Calculated properties

| crystal | symmetry | method | result |
|---|---|---|---|
| Nb3RuB7 | Cmcm | r2SCAN | interband ε2 (3 eV) 14; interband ε2 (5 eV) 10 |
| yttrium palladium telluride Y$_3$PdTe$_2$ | C2/m, monoclinic | r2SCAN+rVV10 | interband ε2 (3 eV) 8.6; interband ε2 (5 eV) 11 |
| intermetallic Mg$_3$Pt$_2$Sn | Pmc2$_1$, orthorhombic | r2SCAN | interband ε2 (3 eV) 7.9; interband ε2 (5 eV) 5.7 |
| intermetallic Mg$_4$AgIn$_3$ | P4/mmm, tetragonal | r2SCAN | interband ε2 (0.5 eV) 94; interband ε2 (0.75 eV) 60; interband ε2 (1 eV) 47; interband ε2 (1.25 eV) 40; interband ε2 (1.5 eV) 26; interband ε2 (2 eV) 12 |